Calculated properties

OH- and H-covered AlN(10$\bar{1}$0), each outermost Al bearing one OH and each outermost N one H, reaction O-H* + Ti(NMe2)4 → O-Ti(NMe2)3* + HNMe2 (first ligand exchange), 0.93 nm² surface cell; transition-state theory on HSE06-D3(BJ)//r2SCAN+rVV10 (remark: r2SCAN+rVV10 missed its lab check on barriers; a lower path may exist); log10 of the rate constant of crossing the barrier in s⁻¹ (from the adsorbed state, 100 °C): 11.2; log10 of the rate constant of crossing the barrier in s⁻¹ (from the adsorbed state, 200 °C): 11.4; log10 of the rate constant of crossing the barrier in s⁻¹ (from the adsorbed state, 300 °C): 11.5; log10 of the rate constant of crossing the barrier in s⁻¹ (from the adsorbed state, 400 °C): 11.5
LaF3(0001), ligand transfer F* + AlH(CH3)2 → H* + AlF(CH3)2, which hands H to a top La atom (originally bonded to 9 F), 1.33 nm² cell; transition-state theory on HSE06-D3(BJ)//r2SCAN+rVV10 (remark: r2SCAN+rVV10 missed its lab check on barriers; a higher saddle may lie on the way; a lower path may exist; other bonds change too; the barrier may be largely the molecule's release from another site; the products lie above the transition state; the saddle may be that of another motion); log10 of the rate constant of crossing the barrier in s⁻¹ (from the adsorbed state, 150 °C): 0.8; log10 of the rate constant of crossing the barrier in s⁻¹ (from the adsorbed state, 250 °C): 2.8; log10 of the rate constant of crossing the barrier in s⁻¹ (from the adsorbed state, 350 °C): 4.2
otherwise clean GaAs(110) surface, reaction SH* → S* + H* (decomposition of an adsorbed fragment; the group's H moves to a surface As atom that is bonded to its site) at two bonded surface atoms (Ga-SH and As-H), 1.35 nm² surface cell; transition-state theory on RPBE//r2SCAN+rVV10 (remark: r2SCAN+rVV10 missed its lab check on barriers); log10 of the rate constant of crossing the barrier in s⁻¹ (400 °C): -0.9; log10 of the rate constant of crossing the barrier in s⁻¹ (550 °C): 1.5; log10 of the rate constant of crossing the barrier in s⁻¹ (700 °C): 3.3
amorphous Si3N4 with 4.3 NH2 and 4.3 NH per nm², etch step (*N)3Si(OH) + H2O(g) + H2O(g) → (*N)2Si(OH)2 + *NH + H2O(g) (H2O breaking the Si-N back bond, with a second H2O as the proton's relay), at the Si that starts bonded to O at 1.65, N at 1.73, N at 1.78 and N at 1.79 Å, whose 1.78 Å bond breaks, 1.16 nm² cell; transition-state theory on r2SCAN+rVV10 (remark: this method missed its lab check on barriers; a higher saddle may lie on the way; its edge-sharing tetrahedra may be unusually reactive; one patch of a glass that a learned potential made; one site of one small amorphous model; the surface is metastable, as it has a lower form); log10 of the rate constant of crossing the barrier in s⁻¹ (from the adsorbed state, 25 °C): -13.8; log10 of the rate constant of crossing the barrier in s⁻¹ (from the adsorbed state, 250 °C): -3.0; log10 of the rate constant of crossing the barrier in s⁻¹ (from the adsorbed state, 600 °C): 2.7
otherwise clean Si(001)-2×1, reaction SiH2Cl* → SiHCl* + H* (decomposition of an adsorbed fragment; the group's H moves to a surface Si atom that is three or more bonds from its site, and its Si atom bonds to a surface Si atom that is two bonds from its site) at the two atoms of one dimer (Ge-SiH2Cl and Ge-Cl), 2.36 nm² cell; transition-state theory on HSE06-D3(BJ)//r2SCAN+rVV10 (remark: r2SCAN+rVV10 missed its lab check on barriers; a lower path may exist; may be too high, as neighbouring dimers tilt alike at a saddle; other bonds change too; the reference surface relaxed to a lower form); log10 of the rate constant of crossing the barrier in s⁻¹ (400 °C): 1.3; log10 of the rate constant of crossing the barrier in s⁻¹ (600 °C): 3.8; log10 of the rate constant of crossing the barrier in s⁻¹ (800 °C): 5.5; log10 of the rate constant of crossing the barrier in s⁻¹ (1000 °C): 6.6
non-crystalline SiO$_2$ with 4.1 surface OH per nm², reaction O-H* + O-Ni(iPr-amd)* → (O)2Ni* + HiPr-amd (later ligand exchange; following O-H* + Ni(iPr-amd)2 → O-Ni(iPr-amd)* + HiPr-amd; the grafted Ni is bonded to one O of the surface; iPr-amd = N,N'-diisopropylacetamidinato), 1.45 nm² surface cell; transition-state theory on ωB97M-V//r2SCAN+rVV10 (remark: r2SCAN+rVV10 missed its lab check on barriers; may be largely strain; one patch of a glass that a learned potential made; the products lie above the transition state); log10 of the rate constant of crossing the barrier in s⁻¹ (100 °C): 11.2; log10 of the rate constant of crossing the barrier in s⁻¹ (200 °C): 11.5; log10 of the rate constant of crossing the barrier in s⁻¹ (300 °C): 11.7; log10 of the rate constant of crossing the barrier in s⁻¹ (400 °C): 11.8
GaF$_3$(01$\bar{1}$2), fivefold site, ligand transfer F* + B(CH3)3 → CH3* + BF(CH3)2, which hands CH3 to a top Ga atom (originally bonded to 5 F), 2.01 nm² surface cell; transition-state theory on rev-vdW-DF2//r2SCAN+rVV10 (remark: r2SCAN+rVV10 missed its lab check on barriers; a lower path may exist; the products lie above the transition state); log10 of the rate constant of crossing the barrier in s⁻¹ (from the adsorbed state, 150 °C): 10.1; log10 of the rate constant of crossing the barrier in s⁻¹ (from the adsorbed state, 250 °C): 10.6; log10 of the rate constant of crossing the barrier in s⁻¹ (from the adsorbed state, 350 °C): 10.9
bare In$_{0.5}$Ga$_{0.5}$As(110) slab, etch step Cl2(g) → Cl (on 1 As) + Cl (on 1 Ga) (Cl2 breaking its Cl-Cl bond), 1.46 nm² surface cell; transition-state theory on RPBE//r2SCAN+rVV10 (remark: not checked against measurements; the alloy is an ordered stand-in); log10 of the rate constant of crossing the barrier in s⁻¹ (from the start of the path, 25 °C): 10.3; log10 of the rate constant of crossing the barrier in s⁻¹ (from the start of the path, 250 °C): 11.2; log10 of the rate constant of crossing the barrier in s⁻¹ (from the start of the path, 600 °C): 11.7